Relaxed structures from a DFT study of B on Si's site next to Bi on Si's site in Si (Fd-3m)

They can include metastable forms and reference structures, such as a clean host or a free molecule. Learned potentials proposed many of the starting structures, and made any amorphous part.

A periodic cell (BBiSi254), relaxed in HSE06:
256
Lattice="-10.8781 10.8781 10.8781 10.8781 -10.8781 10.8781 10.8781 10.8781 -10.8781" pbc="T T T"
Si 8.159 10.877 -8.157
Si 8.149 8.162 -5.443
Si 4.079 4.08 -4.08
Si 9.517 4.078 -4.079
Si 6.796 6.798 -4.079
Si 12.228 6.777 -4.057
Si 9.495 9.509 -4.057
Si 6.794 12.244 -4.079
Si 4.076 14.972 -4.069
Si 5.441 2.722 -2.724
Si 16.323 2.717 -2.716
Si 2.718 5.432 -2.713
Si 8.159 5.441 -2.721
Si 13.604 5.425 -2.706
Si 5.436 8.161 -2.72
Si 10.881 8.162 -2.71
Si 8.144 10.885 -2.706
Si 5.436 13.604 -2.716
Si 2.72 16.338 -2.703
Si 4.087 1.368 -1.359
Si 9.518 1.36 -1.361
Si 14.958 1.359 -1.36
Si 6.8 4.081 -1.362
Si 12.237 4.071 -1.352
Si 4.078 6.799 -1.361
Si 9.517 6.798 -1.358
Si 1.359 9.518 -1.361
Si 6.79 9.518 -1.352
Si 4.078 12.239 -1.36
Si 1.366 4.067 -1.347
Si 0.065 0.016 0.044
Si 5.423 0.003 0.015
Si 10.877 -0.001 0
Si 16.318 -0.001 -0.001
Si 2.722 2.704 0.015
Si 8.162 2.722 -0.003
Si 13.599 2.714 0.005
Si 0.005 5.432 0.002
Si 5.441 5.444 -0.003
Si 10.879 5.44 0.002
Si 2.718 8.158 0
Si 8.158 8.161 0.002
Si 5.433 10.88 0.005
Si 2.718 13.599 -0.001
Si 1.373 17.653 1.314
Si 9.514 -1.357 1.361
Si 6.798 1.368 1.351
Si 12.236 1.357 1.363
Si 17.68 1.36 1.359
Si -1.327 4.049 1.366
Si 4.087 4.079 1.351
Si 9.518 4.08 1.36
Si 14.958 4.079 1.36
Si 1.362 6.795 1.361
Si 6.799 6.799 1.36
Si 12.238 6.799 1.361
Si -1.355 9.518 1.363
Si 4.075 9.518 1.363
Si 9.518 9.52 1.361
Si 1.358 12.236 1.355
Si 6.798 12.239 1.36
Si 4.079 14.961 1.359
Si 3.979 -1.19 1.459
Si 1.529 1.26 1.459
B 2.873 0.154 2.566
Si -0.104 18.933 2.598
Si 5.394 -2.654 2.703
Si 10.876 -2.716 2.721
Si 8.151 0.004 2.716
Si 13.597 -0.002 2.721
Si 0.065 2.675 2.703
Si 5.423 2.704 2.716
Si 10.877 2.719 2.72
Si 16.318 2.72 2.72
Si -2.7 5.422 2.718
Si 2.723 5.432 2.716
Si 8.151 5.432 2.72
Si 13.598 5.439 2.72
Si 0.003 8.157 2.721
Si 5.438 8.158 2.72
Si 10.875 8.156 2.72
Si -2.72 10.877 2.718
Si 2.717 10.879 2.721
Si 8.158 10.879 2.72
Si -0.002 13.595 2.716
Si 5.439 13.599 2.72
Si 2.717 16.319 2.721
Bi 1.497 -1.222 3.941
Si 3.979 1.26 3.91
Si 9.517 -4.078 4.08
Si 14.956 -4.079 4.078
Si 6.795 -1.359 4.079
Si 12.237 -1.362 4.081
Si 17.67 -1.356 4.075
Si -1.384 1.405 4.065
Si 9.514 1.358 4.076
Si 14.955 1.365 4.081
Si 1.359 4.076 4.079
Si 6.786 4.067 4.072
Si 12.237 4.08 4.079
Si -1.359 6.798 4.08
Si 4.077 6.796 4.076
Si 9.513 6.795 4.079
Si -4.079 9.518 4.08
Si 1.357 9.518 4.081
Si 6.799 9.518 4.079
Si 12.236 9.517 4.079
Si -1.36 12.237 4.078
Si 4.083 12.236 4.081
Si 1.363 14.951 4.076
Si -1.383 17.655 4.089
Si 10.877 -5.44 5.44
Si 16.315 -5.439 5.437
Si 8.158 -2.717 5.437
Si 13.596 -2.722 5.441
Si 5.394 0.016 5.374
Si 10.876 -0.001 5.435
Si 16.314 0.004 5.44
Si -2.739 2.744 5.441
Si 2.735 2.675 5.374
Si 8.151 2.717 5.433
Si 13.597 2.727 5.445
Si 0.002 5.439 5.437
Si 5.436 5.432 5.433
Si 10.876 5.438 5.439
Si -2.721 8.158 5.44
Si 2.718 8.157 5.435
Si 8.157 8.157 5.439
Si -5.44 10.877 5.439
Si -0.003 10.877 5.441
Si 5.446 10.879 5.445
Si -2.72 13.596 5.437
Si 2.723 13.595 5.44
Si 0.003 16.308 5.435
Si 2.84 -2.823 5.543
Si -0.104 0.121 5.543
Si 9.524 -6.803 6.803
Si 6.807 -4.081 6.801
Si 12.238 -4.084 6.803
Si 9.517 -1.361 6.797
Si 14.956 -1.359 6.798
Si 4.124 -1.346 6.823
Si 1.373 1.405 6.823
Si 6.767 1.353 6.765
Si 12.237 1.356 6.793
Si 4.072 4.049 6.765
Si -1.362 4.089 6.8
Si 9.513 4.075 6.793
Si -4.084 6.805 6.803
Si 1.358 6.798 6.797
Si 6.794 6.794 6.793
Si 12.236 6.8 6.799
Si -6.801 9.521 6.802
Si -1.365 9.519 6.803
Si 4.075 9.518 6.793
Si 9.519 9.517 6.799
Si -4.079 12.238 6.798
Si 1.36 12.237 6.798
Si 6.812 12.235 6.809
Si 4.085 14.954 6.799
Si 8.141 0.001 8.138
Si 5.435 2.716 8.146
Si 10.874 2.713 8.147
Si 2.72 5.422 8.138
Si 5.432 8.156 8.147
Si 10.883 -8.161 8.165
Si 8.164 -5.442 8.161
Si 5.463 -2.721 8.178
Si 10.877 -2.721 8.159
Si 2.717 -0.002 8.157
Si 13.596 0.001 8.158
Si -0.002 2.744 8.178
Si -2.723 5.445 8.161
Si 8.155 5.436 8.152
Si -5.442 8.164 8.165
Si -0.002 8.158 8.159
Si 10.88 8.161 8.158
Si -8.156 10.882 8.165
Si -2.727 10.878 8.165
Si 2.72 10.877 8.158
Si 8.178 10.879 8.175
Si 0.001 13.596 8.158
Si 9.551 -9.525 9.549
Si 6.806 -6.802 9.522
Si 4.085 -4.079 9.522
Si 9.524 -4.084 9.522
Si 1.363 -1.356 9.525
Si 6.814 -1.359 9.53
Si -1.361 1.366 9.522
Si 4.079 1.36 9.515
Si 9.508 1.357 9.504
Si -4.084 4.087 9.522
Si 1.36 4.095 9.53
Si 6.795 4.076 9.51
Si 12.238 4.068 9.502
Si -6.806 6.832 9.549
Si -1.365 6.805 9.522
Si 4.076 6.789 9.504
Si 9.516 6.797 9.509
Si -9.519 9.519 9.522
Si -4.092 9.525 9.531
Si 1.359 9.518 9.518
Si 6.787 9.519 9.502
Si 8.17 -8.162 10.882
Si 5.445 -5.442 10.88
Si 2.723 -2.72 10.881
Si 8.169 -2.722 10.885
Si -0.002 0.004 10.881
Si 5.439 -0.001 10.877
Si 10.872 0 10.87
Si -2.723 2.726 10.881
Si 2.718 2.72 10.877
Si 8.155 2.717 10.871
Si 5.436 5.436 10.871
Si 10.876 5.42 10.853
Si -5.443 5.451 10.882
Si -0.004 5.45 10.885
Si -8.143 8.224 10.923
Si -2.727 8.164 10.881
Si 2.719 8.153 10.87
Si 8.139 8.157 10.853
Si 6.812 -4.089 12.24
Si 4.084 -1.361 12.239
Si 1.357 1.365 12.239
Si 6.798 1.359 12.237
Si -1.371 4.093 12.24
Si 4.078 4.079 12.236
Si 9.518 4.076 12.232
Si -4.111 6.832 12.244
Si 1.359 6.805 12.241
Si 6.795 6.799 12.232
Si 4.077 9.517 12.233
Si 9.494 9.532 12.193
Si 5.446 -2.725 13.597
Si 2.717 -0.002 13.597
Si -0.006 2.727 13.597
Si 5.433 2.714 13.596
Si 2.718 5.439 13.596
Si 8.144 5.425 13.591
Si -2.737 5.46 13.596
Si 5.436 8.158 13.594
Si -6.754 6.775 14.944
Si 6.787 -6.783 14.956
Si 4.075 -4.073 14.957
Si -1.355 1.356 14.957
Si 4.075 1.357 14.958
Si -4.064 4.068 14.956
Si 1.359 4.08 14.958
Si 6.79 4.071 14.957
Si 5.432 -5.428 16.32
Si 2.718 -2.716 16.319
Si 0.003 -0.001 16.319
Si -2.709 2.713 16.32
Si 2.718 2.719 16.317
Si -5.415 5.42 16.319
Si 1.362 1.358 17.68

A periodic cell (BBiSi254), relaxed in DD-r2SCAN (8.5% exact exchange):
256
Lattice="-10.8755 10.8755 10.8755 10.8755 -10.8755 10.8755 10.8755 10.8755 -10.8755" pbc="T T T"
Si 8.157 10.874 -8.155
Si 8.147 8.16 -5.441
Si 4.077 4.08 -4.079
Si 9.515 4.077 -4.078
Si 6.794 6.797 -4.078
Si 12.225 6.775 -4.055
Si 9.492 9.507 -4.055
Si 6.792 12.241 -4.078
Si 4.075 14.968 -4.068
Si 5.44 2.722 -2.723
Si 10.876 2.717 -2.719
Si 16.319 2.717 -2.715
Si 2.718 5.432 -2.713
Si 8.157 5.439 -2.72
Si 13.6 5.424 -2.704
Si 5.435 8.159 -2.719
Si 10.878 8.16 -2.71
Si 2.717 10.877 -2.719
Si 8.141 10.883 -2.704
Si 5.434 13.601 -2.715
Si 2.719 16.334 -2.702
Si 4.086 1.368 -1.359
Si 9.516 1.36 -1.36
Si 14.954 1.359 -1.359
Si 6.798 4.081 -1.361
Si 12.234 4.07 -1.351
Si 4.077 6.798 -1.36
Si 9.515 6.797 -1.357
Si 1.358 9.516 -1.36
Si 6.788 9.516 -1.351
Si 4.077 12.236 -1.359
Si 1.365 4.067 -1.348
Si 0.063 0.016 0.044
Si 5.423 0.004 0.014
Si 10.874 -0.001 0.001
Si 16.314 -0.001 -0.001
Si 2.722 2.705 0.014
Si 8.16 2.722 -0.003
Si 13.595 2.714 0.006
Si 0.005 5.431 0.003
Si 5.44 5.443 -0.003
Si 10.876 5.438 0.002
Si 2.717 8.157 0.001
Si 8.156 8.159 0.002
Si 5.431 10.877 0.006
Si 2.717 13.596 -0.001
Si 1.371 17.649 1.315
Si 9.512 -1.356 1.361
Si 6.796 1.368 1.351
Si 12.233 1.356 1.363
Si 17.675 1.36 1.359
Si -1.328 4.048 1.366
Si 4.086 4.079 1.351
Si 9.516 4.08 1.36
Si 14.954 4.078 1.36
Si 1.361 6.794 1.361
Si 6.797 6.798 1.36
Si 12.235 6.798 1.361
Si -1.355 9.516 1.363
Si 4.074 9.515 1.363
Si 9.516 9.517 1.361
Si 1.357 12.234 1.355
Si 6.796 12.236 1.36
Si 4.078 14.957 1.359
Si 3.98 -1.191 1.457
Si 1.526 1.263 1.457
B 2.876 0.159 2.561
Si -0.106 18.927 2.597
Si 5.393 -2.654 2.703
Si 10.873 -2.715 2.72
Si 8.149 0.004 2.715
Si 13.594 -0.002 2.721
Si 0.063 2.675 2.703
Si 5.422 2.705 2.715
Si 10.874 2.719 2.72
Si 16.314 2.72 2.72
Si -2.7 5.421 2.718
Si 2.722 5.432 2.715
Si 8.15 5.432 2.719
Si 13.594 5.438 2.72
Si 0.002 8.155 2.72
Si 5.437 8.157 2.72
Si 10.872 8.155 2.72
Si -2.719 10.875 2.718
Si 2.716 10.876 2.721
Si 8.156 10.877 2.72
Si -0.002 13.592 2.715
Si 5.438 13.596 2.72
Si 2.716 16.315 2.721
Bi 1.495 -1.223 3.942
Si 3.98 1.263 3.911
Si 9.514 -4.077 4.08
Si 14.952 -4.078 4.077
Si 6.793 -1.359 4.078
Si 12.234 -1.361 4.08
Si 17.666 -1.356 4.075
Si -1.385 1.405 4.065
Si 9.512 1.358 4.076
Si 14.951 1.364 4.08
Si 1.359 4.075 4.078
Si 6.785 4.067 4.072
Si 12.234 4.079 4.079
Si -1.359 6.797 4.08
Si 4.076 6.794 4.076
Si 9.511 6.793 4.078
Si -4.078 9.516 4.079
Si 1.357 9.516 4.08
Si 6.797 9.516 4.079
Si 12.232 9.515 4.079
Si -1.36 12.234 4.077
Si 4.082 12.234 4.08
Si 1.362 14.948 4.075
Si -1.383 17.65 4.088
Si 10.874 -5.438 5.439
Si 16.31 -5.437 5.436
Si 8.156 -2.716 5.436
Si 13.592 -2.721 5.44
Si 5.393 0.016 5.374
Si 10.873 -0.001 5.435
Si 16.31 0.004 5.439
Si -2.739 2.744 5.44
Si 2.734 2.675 5.374
Si 8.149 2.716 5.432
Si 13.594 2.726 5.443
Si 0.001 5.438 5.436
Si 5.434 5.431 5.432
Si 10.873 5.437 5.438
Si -2.72 8.157 5.439
Si 2.717 8.155 5.435
Si 8.155 8.156 5.438
Si -5.439 10.875 5.438
Si -0.003 10.875 5.44
Si 5.444 10.876 5.443
Si -2.719 13.593 5.436
Si 2.722 13.592 5.439
Si 0.003 16.304 5.434
Si 2.84 -2.824 5.543
Si -0.106 0.122 5.543
Si 9.521 -6.801 6.802
Si 6.806 -4.08 6.799
Si 12.235 -4.082 6.801
Si 9.514 -1.36 6.796
Si 14.952 -1.358 6.797
Si 4.122 -1.346 6.822
Si 1.371 1.405 6.822
Si 6.766 1.353 6.765
Si 12.234 1.356 6.792
Si 4.071 4.048 6.765
Si -1.362 4.088 6.799
Si 9.511 4.074 6.791
Si -4.083 6.803 6.802
Si 1.358 6.797 6.796
Si 6.792 6.793 6.791
Si 12.233 6.799 6.798
Si -6.8 9.519 6.801
Si -1.364 9.517 6.801
Si 4.074 9.516 6.792
Si 9.516 9.515 6.798
Si -4.078 12.235 6.797
Si 1.36 12.234 6.797
Si 6.81 12.233 6.807
Si 4.083 14.95 6.798
Si 8.139 0.001 8.137
Si 5.433 2.716 8.145
Si 10.872 2.712 8.146
Si 2.719 5.421 8.137
Si 5.43 8.154 8.146
Si 10.88 -8.159 8.164
Si 8.162 -5.44 8.16
Si 5.462 -2.72 8.176
Si 10.874 -2.72 8.157
Si 2.716 -0.001 8.156
Si -0.003 2.744 8.176
Si -2.723 5.444 8.16
Si 8.153 5.435 8.15
Si -5.441 8.163 8.164
Si -0.002 8.157 8.157
Si 10.877 8.159 8.157
Si -8.154 10.88 8.163
Si -2.726 10.875 8.163
Si 2.719 10.875 8.156
Si 8.176 10.877 8.173
Si 9.548 -9.522 9.547
Si 6.804 -6.8 9.52
Si 4.083 -4.078 9.52
Si 9.521 -4.083 9.52
Si 1.362 -1.356 9.523
Si 6.812 -1.358 9.528
Si -1.361 1.366 9.52
Si 4.078 1.36 9.513
Si 9.505 1.357 9.503
Si -4.083 4.087 9.52
Si 1.359 4.094 9.528
Si 6.793 4.075 9.508
Si 12.235 4.067 9.5
Si -6.805 6.83 9.547
Si -1.365 6.803 9.521
Si 4.075 6.788 9.503
Si 9.513 6.796 9.507
Si -9.517 9.517 9.52
Si -4.091 9.523 9.528
Si 1.358 9.516 9.516
Si 6.785 9.517 9.5
Si 8.168 -8.16 10.879
Si 5.443 -5.441 10.878
Si 2.722 -2.72 10.878
Si 8.167 -2.722 10.883
Si -0.002 0.004 10.878
Si 5.438 -0.001 10.875
Si 10.869 0.001 10.868
Si -2.723 2.726 10.878
Si 2.717 2.72 10.875
Si 8.152 2.716 10.869
Si -0.004 5.449 10.883
Si 5.434 5.435 10.869
Si 10.873 5.419 10.851
Si -5.442 5.45 10.879
Si -8.142 8.221 10.919
Si -2.727 8.163 10.878
Si 2.718 8.151 10.868
Si 8.136 8.155 10.851
Si 6.81 -4.088 12.238
Si 4.082 -1.361 12.237
Si 1.357 1.364 12.237
Si 6.796 1.359 12.234
Si -1.37 4.092 12.238
Si 4.077 4.078 12.234
Si 9.515 4.075 12.229
Si -4.11 6.83 12.242
Si 1.358 6.803 12.239
Si 6.792 6.797 12.229
Si 4.076 9.515 12.23
Si 9.491 9.529 12.19
Si 5.444 -2.724 13.594
Si 2.716 -0.002 13.594
Si -0.006 2.726 13.594
Si 5.431 2.714 13.593
Si 2.717 5.438 13.594
Si 8.141 5.424 13.588
Si -2.736 5.458 13.593
Si 5.434 8.156 13.591
Si -6.753 6.773 14.941
Si 6.785 -6.781 14.953
Si 4.074 -4.072 14.954
Si -1.355 1.356 14.954
Si 4.074 1.356 14.955
Si -4.063 4.067 14.953
Si 1.358 4.079 14.955
Si 6.788 4.07 14.954
Si 5.43 -5.426 16.316
Si 2.717 -2.715 16.315
Si 0.002 -0.001 16.315
Si -2.709 2.712 16.316
Si 2.717 2.719 16.314
Si -5.414 5.419 16.315
Si 1.361 1.358 17.676

A periodic cell (BBiSi254), relaxed in r2SCAN:
256
Lattice="-10.8885 10.8885 10.8885 10.8885 -10.8885 10.8885 10.8885 10.8885 -10.8885" pbc="T T T"
Si 8.167 10.887 -8.165
Si 8.157 8.17 -5.448
Si 4.083 4.085 -4.084
Si 9.527 4.081 -4.083
Si 6.803 6.805 -4.083
Si 12.24 6.782 -4.06
Si 4.082 9.529 -4.084
Si 9.503 9.519 -4.06
Si 6.801 12.256 -4.083
Si 4.08 14.986 -4.073
Si 5.447 2.725 -2.727
Si 16.339 2.72 -2.719
Si 2.721 5.438 -2.716
Si 8.167 5.446 -2.724
Si 13.617 5.43 -2.707
Si 5.442 8.168 -2.723
Si 10.892 8.17 -2.713
Si 2.721 10.89 -2.723
Si 8.151 10.896 -2.707
Si 5.441 13.618 -2.719
Si 2.723 16.353 -2.706
Si 4.091 1.37 -1.361
Si 9.528 1.361 -1.362
Si 14.972 1.361 -1.361
Si 6.807 4.085 -1.363
Si 12.249 4.075 -1.352
Si 4.083 6.806 -1.362
Si 9.527 6.805 -1.359
Si 1.361 9.527 -1.362
Si 6.796 9.527 -1.352
Si 4.082 12.251 -1.361
Si 1.367 4.072 -1.35
Si 0.064 0.016 0.044
Si 5.43 0.004 0.014
Si 10.888 -0.001 0
Si 16.333 -0.001 -0.001
Si 2.726 2.709 0.014
Si 8.171 2.725 -0.003
Si 13.612 2.717 0.006
Si 0.005 5.437 0.003
Si 5.447 5.449 -0.003
Si 10.89 5.445 0.002
Si 2.721 8.166 0
Si 8.166 8.168 0.002
Si 5.438 10.89 0.006
Si 2.721 13.612 -0.001
Si 1.374 17.669 1.316
Si 9.524 -1.358 1.362
Si 6.805 1.37 1.353
Si 12.248 1.358 1.364
Si 17.696 1.362 1.36
Si -1.329 4.053 1.368
Si 4.091 4.084 1.353
Si 9.528 4.085 1.361
Si 14.972 4.083 1.362
Si 1.364 6.802 1.362
Si 6.806 6.806 1.361
Si 12.25 6.806 1.362
Si -1.355 9.527 1.365
Si 4.079 9.527 1.364
Si 9.528 9.529 1.362
Si 1.359 12.248 1.356
Si 6.805 12.251 1.362
Si 4.084 14.975 1.36
Si 3.986 -1.192 1.458
Si 1.529 1.265 1.458
B 2.884 0.162 2.56
Si -0.108 18.947 2.598
Si 5.4 -2.657 2.707
Si 10.886 -2.718 2.723
Si 8.16 0.004 2.718
Si 13.611 -0.002 2.724
Si 0.064 2.678 2.707
Si 5.43 2.709 2.718
Si 10.888 2.722 2.723
Si 16.333 2.723 2.723
Si -2.702 5.428 2.721
Si 2.725 5.438 2.718
Si 8.16 5.438 2.723
Si 13.611 5.445 2.723
Si 0.003 8.165 2.723
Si 5.444 8.166 2.723
Si 10.886 8.164 2.723
Si -2.722 10.888 2.721
Si 2.72 10.889 2.724
Si 8.166 10.89 2.723
Si -0.001 13.608 2.718
Si 5.445 13.612 2.723
Si 2.72 16.334 2.724
Bi 1.498 -1.223 3.946
Si 3.986 1.265 3.915
Si 9.526 -4.082 4.084
Si 14.97 -4.082 4.082
Si 6.801 -1.36 4.083
Si 12.249 -1.363 4.085
Si 17.687 -1.357 4.079
Si -1.386 1.407 4.07
Si 9.524 1.36 4.08
Si 14.97 1.366 4.085
Si 1.361 4.08 4.083
Si 6.794 4.072 4.077
Si 12.249 4.084 4.083
Si -1.36 6.805 4.084
Si 4.081 6.802 4.08
Si 9.523 6.802 4.082
Si -4.083 9.527 4.084
Si 1.359 9.527 4.085
Si 6.806 9.527 4.083
Si 12.247 9.526 4.083
Si -1.361 12.249 4.082
Si 4.088 12.248 4.085
Si 1.364 14.966 4.08
Si -1.385 17.67 4.092
Si 10.888 -5.445 5.445
Si 16.33 -5.444 5.442
Si 8.166 -2.72 5.442
Si 13.609 -2.724 5.446
Si 5.4 0.016 5.38
Si 10.886 -0.001 5.441
Si 16.33 0.004 5.445
Si -2.742 2.748 5.446
Si 2.737 2.678 5.38
Si 8.159 2.72 5.439
Si 13.611 2.73 5.45
Si 0.002 5.445 5.442
Si 5.441 5.438 5.439
Si 10.887 5.444 5.444
Si -2.723 8.166 5.445
Si 2.72 8.165 5.441
Si 8.165 8.165 5.444
Si -5.445 10.888 5.445
Si -0.003 10.888 5.446
Si 5.451 10.889 5.45
Si -2.722 13.609 5.442
Si 2.726 13.608 5.445
Si 0.003 16.324 5.441
Si 2.846 -2.83 5.552
Si -0.108 0.124 5.552
Si 9.533 -6.809 6.81
Si 6.815 -4.085 6.807
Si 12.25 -4.087 6.809
Si 9.526 -1.362 6.804
Si 4.128 -1.348 6.83
Si 1.374 1.407 6.83
Si 6.775 1.355 6.772
Si 12.249 1.358 6.799
Si -1.363 4.093 6.807
Si 4.076 4.053 6.772
Si 9.523 4.079 6.799
Si -4.088 6.812 6.81
Si 1.36 6.805 6.804
Si 6.801 6.801 6.799
Si 12.248 6.807 6.806
Si -6.807 9.531 6.809
Si -1.365 9.528 6.809
Si 4.079 9.527 6.799
Si 9.528 9.527 6.806
Si -4.082 12.25 6.805
Si 1.362 12.249 6.805
Si 6.819 12.247 6.815
Si 4.089 14.968 6.806
Si 8.149 0.001 8.146
Si 2.723 5.428 8.146
Si 10.894 -8.169 8.173
Si 8.172 -5.447 8.169
Si 5.469 -2.724 8.186
Si 10.888 -2.723 8.167
Si 2.72 -0.001 8.165
Si -0.002 2.748 8.186
Si 5.44 2.719 8.154
Si 10.885 2.715 8.155
Si 8.163 5.442 8.16
Si -2.725 5.451 8.169
Si -5.447 8.172 8.173
Si -0.002 8.166 8.167
Si 5.437 8.164 8.155
Si 10.89 8.169 8.166
Si -8.163 10.892 8.173
Si -2.729 10.888 8.172
Si 2.723 10.888 8.166
Si 8.186 10.89 8.183
Si 0.002 13.609 8.166
Si 6.813 -6.809 9.531
Si 4.089 -4.083 9.531
Si 9.533 -4.088 9.532
Si 1.364 -1.357 9.534
Si 6.821 -1.36 9.539
Si -1.362 1.367 9.531
Si 4.084 1.362 9.524
Si 9.517 1.359 9.514
Si -4.087 4.091 9.531
Si 1.362 4.1 9.539
Si 6.801 4.08 9.519
Si 12.25 4.071 9.511
Si -1.366 6.812 9.532
Si 4.08 6.796 9.514
Si 9.525 6.804 9.518
Si -9.527 9.528 9.531
Si -4.095 9.534 9.539
Si 1.36 9.527 9.527
Si 6.793 9.529 9.511
Si 9.56 -9.534 9.558
Si -6.812 6.838 9.558
Si 8.178 -8.17 10.892
Si 5.451 -5.447 10.891
Si 2.726 -2.723 10.891
Si 8.177 -2.725 10.895
Si -0.001 0.004 10.891
Si 5.445 -0.001 10.887
Si 10.883 0.001 10.881
Si -2.726 2.729 10.891
Si 2.721 2.723 10.887
Si 8.163 2.72 10.882
Si 5.441 5.441 10.882
Si 10.886 5.425 10.863
Si -5.448 5.457 10.892
Si -0.003 5.456 10.895
Si -8.151 8.231 10.932
Si -2.729 8.172 10.891
Si 2.722 8.161 10.881
Si 8.146 8.165 10.863
Si 6.805 1.361 12.248
Si 4.082 4.083 12.248
Si 9.527 4.079 12.243
Si 6.801 6.805 12.243
Si 4.081 9.526 12.245
Si 9.502 9.541 12.204
Si 6.819 -4.093 12.252
Si 4.088 -1.362 12.251
Si 1.359 1.366 12.251
Si -1.371 4.097 12.252
Si -4.114 6.838 12.256
Si 1.361 6.811 12.253
Si 5.451 -2.727 13.61
Si 2.72 -0.002 13.61
Si -0.006 2.73 13.61
Si 5.438 2.717 13.609
Si 2.721 5.445 13.61
Si 8.151 5.43 13.604
Si -2.739 5.465 13.609
Si 5.441 8.166 13.607
Si 6.793 -6.789 14.971
Si 4.079 -4.077 14.972
Si -1.355 1.358 14.972
Si 4.079 1.358 14.973
Si -4.067 4.071 14.971
Si 1.361 4.084 14.972
Si 6.796 4.074 14.972
Si -6.76 6.781 14.959
Si 5.437 -5.433 16.336
Si 2.72 -2.718 16.334
Si 0.003 -0.001 16.334
Si -2.711 2.715 16.336
Si 2.721 2.722 16.333
Si -5.419 5.425 16.334
Si 1.364 1.36 17.697
